Computed values

Within DFT-HSE06, a Cd_Zn center in ZnIn3AsTe4 (P1, no. 1) (1/4 substitution) is found to have a theoretical largest energy gap near the Fermi level of 1.458 eV and a theoretical electronic gap between occupied and empty levels of 1.458 eV.